{"compound": "Cs2AgTaTe4", "space_group": "Fddd", "method": "r²SCAN+rVV10", "V/N [Å³/atom]": 40}
{"compound": "Mg2As2O7", "space_group": "P2_1/c", "experimental value": "Mg2As2O7 (thortveitite type, C2/m): density 3.982 g/cm³ (directly measured density)", "method": "r2SCAN meta-GGA", "crystallographic density Dx [g/cm³]": 3.99, "decomposition energy (negative if stable) [meV atom⁻¹]": 5, "atomisation energy per atom [eV/atom]": 4.68}